First-principles data

Q: What does DFT-r2SCAN give for the neutral Zn vacancy (next to 4 S) in orthorhombic BeZn2S2Te (space group Imm2) (30-atom host supercell, chemical potentials taken from the elemental phases) (remark: doubtful: it includes the strain energy of another functional's geometry)?
A: The formation energy is 3.17 eV.

Q: What does PET-MAD-S 1.6 (machine-learned potential) give for the neutral Ta self-interstitial in orthorhombic TaW2MoSe8 (space group Pmm2) (24-atom host supercell, chemical potentials taken from the elemental phases) (remark: doubtful: it includes the strain energy of another functional's geometry)?
A: The formation energy is 3.55 eV.